When a Si dangling bond (backed by two O and one Si) with added NH2 near the interface of SiO2 on Si(110) (a-SiO2 side of interface 1, d = 1.4 Å) is calculated with HSE (remark: one site in one model; shallow levels aren't counted; a lower structure may be missing), the stable charge across the gap of Si is 0.00 e.